Calculated properties

BaCdPF [P63mc, No. 186] | DFT (r2SCAN) | net magnetization 0.00 μB/atom
Sr3CoRuO6 [C2/c, No. 15] | r²SCAN+U | net magnetization 0.00 μB/atom